Simulation summary

PBE-D3(BJ) gives the CHA-structured SiO₂ molecular sieve under 1 bar at 298 K a lattice energy relative to the quartz form of 14.2 kJ/mol per T.